[DFT-r2SCAN] Be3CO (R-3): density = 2.18 g/cm³, energy above competing phases = 472 meV/atom, cohesive energy = 5.26 eV/atom
[DFT-r2SCAN] Hg3Cd4Te6I2 (#8): density = 6.23 g/cm³, energy above competing phases = 26 meV/atom, cohesive energy = 1.88 eV/atom